Simulation summary

At the DFT-r2SCAN level, fluorine interstitial migration in zircon-type HfSiO4 (path: the lowest for long-range travel along one line, charge +1) (remark: a rival form or path lies close; not checked against measurements) shows a volume of migration, defined as +∂Em/∂p of -4.2 Å3, a slope of migration energy vs. tensile biaxial strain in the (001) plane of 33 meV/%, a smallest signed change in migration barrier per unit tensile strain over all orientations, uniaxial stress along [100] of -26 meV/% and a (∂Em/∂ε)_max over orientations, uniaxial stress along [100], tension positive of 57 meV/%. At the DFT-r2SCAN level, diffusion of aluminum-site silicon via aluminum vacancies in fcc Al (path: the lowest for long-range travel) (remark: a rival form or path lies close; the same calculation in PBEsol missed its lab check) shows a volume of migration, defined as +∂Em/∂p of 3.6 Å3, a biaxial strain sensitivity of the activation energy for migration, (111) plane, tension positive, signed minimum over orientations of -32 meV/%, a strain derivative of the migration barrier for biaxial strain in the (111) plane (tensile positive), maximum over orientations of -15 meV/%, a smallest signed change in migration barrier per unit tensile strain over all orientations, uniaxial stress along [100] of -46 meV/% and a (∂Em/∂ε)_max over orientations, uniaxial stress along [100], tension positive of 12 meV/%.